rev-vdW-DF2 run on the reaction Ru(Me-amd)2(CO)2* → Ru(CH3NC(CH3)NCH2)(Me-amd)(CO)2* + H* on Ru(0001) precovered with 5.7 CO per nm², 1.59 nm² cell, Me-amd: N,N'-dimethylacetamidinate (remark: this method missed its lab check on clean surfaces' barriers) finished: E_a from the adsorbed reactant = 0.53 eV, transition-state energy relative to the gas-phase reactant = -4.03 eV
optB88-vdW//rev-vdW-DF2 run on surface reaction Al(C2H5)Cl_ads → AlCl_ads + C2H5_ads on NiAl(100), Al termination (remark: the same calculation in rev-vdW-DF2 missed its lab check) finished: E_a from the adsorbed reactant = 0.37 eV
r²SCAN+rVV10//rev-vdW-DF2 run on reaction MoO2(acac)2* → MoO(acac)2* + O* on Mo(321) precovered with 1.2 acac per nm², 1.67 nm² cell, acac: acetylacetonate (remark: the same calculation in rev-vdW-DF2 missed its lab check on clean surfaces' barriers; the saddle has no imaginary mode on a rigid slab) finished: E_a from the adsorbed reactant = 0.76 eV, transition-state energy relative to the gas-phase reactant = -6.24 eV
optB88-vdW//rev-vdW-DF2 run on reaction Rh(C2H4)2(Cp)* → Rh(C2H4)2* + (Cp)* on Rh(111) precovered with 7.6 CO per nm², 1.57 nm² cell (remark: the same calculation in rev-vdW-DF2 missed its lab check on clean surfaces' barriers; DFT didn't follow the whole path) finished: E_a from the adsorbed reactant = 0.61 eV
rev-vdW-DF2 run on elementary step SiH2F2* → SiH2F* + F* at the Si/Ti-terminated (0001) surface of Ti5Si3 (remark: this method missed its lab check; the program warned about an electronic state; the barrier may be too low, as DFT didn't follow the whole path) finished: E_a from the adsorbed reactant = 0.28 eV, transition-state energy relative to the gas-phase reactant = -2.07 eV
rev-vdW-DF2 run on the reaction CH2CCH2* → CH2CCH* + H* on Co(0001) (remark: this method missed its lab check; the program warned about an electronic state; the saddle is mainly another motion than the bond's breaking) finished: E_a from the adsorbed reactant = 0.24 eV
optB88-vdW//rev-vdW-DF2 run on the reaction Ru(Cp)* → Ru(cyclo[CCHCHCHCH])* + H* on Al/Ru-terminated RuAl(110) (remark: the same calculation in rev-vdW-DF2 missed its lab check) finished: E_a from the adsorbed reactant = 1.14 eV
rev-vdW-DF2 run on HI* → H* + I* bond scission on Si-terminated NiSi2 (111) pre-covered with 6.9 I nm⁻², 1.15 nm² cell (remark: this method missed its lab check on clean surfaces' barriers; an adsorbed state may be short-lived) finished: E_a from the adsorbed reactant = 0.50 eV
r²SCAN+rVV10//rev-vdW-DF2 run on reaction HCHO* → CH2* + O* on Ir(111) precovered with 1.9 hfac per nm², 1.61 nm² cell, hfac: hexafluoroacetylacetonate (remark: the same calculation in rev-vdW-DF2 missed its lab check on clean surfaces' barriers) finished: E_a from the adsorbed reactant = 1.21 eV, reverse E_a relative to isolated adsorbed products = 1.29 eV
optB88-vdW//rev-vdW-DF2 run on reaction Pt(CH3)3(Cp)* → Pt(CH2)(CH3)2(Cp)* + H* on Si-terminated PtSi(011) (axes b < a < c) precovered with 15.8 Si per nm², 1.58 nm² cell (remark: the same calculation in rev-vdW-DF2 missed its lab check on clean surfaces' barriers; the search may have missed a lower arrangement of the layer) finished: E_a from the adsorbed reactant = 1.77 eV, transition-state energy relative to the gas-phase reactant = 0.99 eV
optB88-vdW//rev-vdW-DF2 run on CHOH* → CH* + OH* on the Sc/Si-terminated ScSi(010) surface (lattice parameters c < a < b) (remark: the same calculation in rev-vdW-DF2 missed its lab check) finished: E_a from the adsorbed reactant = 0.09 eV
r²SCAN+rVV10//rev-vdW-DF2 run on elementary step Hf(NH2)Br3* → Hf(NH)Br3* + H* at the Hf/N-terminated (100) surface of HfN (remark: the same calculation in rev-vdW-DF2 missed its lab check) finished: E_a from the adsorbed reactant = 1.39 eV
optB88-vdW//rev-vdW-DF2 run on the reaction Al(dmap)Cl* → Al(dmap)* + Cl* on Al/Cu-terminated θ-CuAl2(101), dmap: 1-dimethylamino-2-propoxide (remark: the same calculation in rev-vdW-DF2 missed its lab check) finished: E_a from the adsorbed reactant = 0.57 eV
r²SCAN+rVV10//rev-vdW-DF2 run on SiCl4* → SiCl3* + Cl* over Si-terminated tetragonal MoSi2(112) in the presence of 1.8 C6H6 per nm², 1.65 nm² cell (remark: the same calculation in rev-vdW-DF2 missed its lab check on clean surfaces' barriers) finished: E_a from the adsorbed reactant = 0.81 eV, transition-state energy relative to the gas-phase reactant = 0.26 eV
rev-vdW-DF2 run on dissociation of adsorbed HCl into adsorbed Cl and H on Si-terminated TaSi2(10-12) precovered with 5.9 Si per nm², 1.53 nm² cell (remark: this method missed its lab check on clean surfaces' barriers; the search may have missed a lower arrangement of the layer) finished: E_a from the adsorbed reactant = 0.09 eV, reverse E_a relative to isolated adsorbed products = 1.29 eV, transition-state energy relative to the gas-phase reactant = -0.19 eV, transition-state destabilization relative to the clean surface, both energies referenced to the gas (positive = less stable) = -0.04 eV
r²SCAN+rVV10//rev-vdW-DF2 run on bond scission in SiH3CH3* to give CH3* and SiH3* on Si-terminated CoSi2(111) with a pre-existing Co adlayer of 5.4 atoms per nm², 1.12 nm² cell (remark: the same calculation in rev-vdW-DF2 missed its lab check on clean surfaces' barriers; may include the slab's own magnetism; an adsorbed state may be short-lived; it may split as it lands; only an estimate, as no saddle converged) finished: E_a from the adsorbed reactant = 0.54 eV